Calculated properties

Q: What does vdW-DF-C09 give for orthorhombic V3Ti in Cmcm, #63?
A: The density of states within about 0.2 eV of the Fermi level is 1.659 states/eV per atom.

Task: estimate the DFT (r2SCAN) result for a (101)-oriented tetragonal SnAu4Y surface in P4/mmm, #123 (13.5 Å film).
Answer: density of states within about 0.2 eV of the Fermi level 0.359 states/eV per atom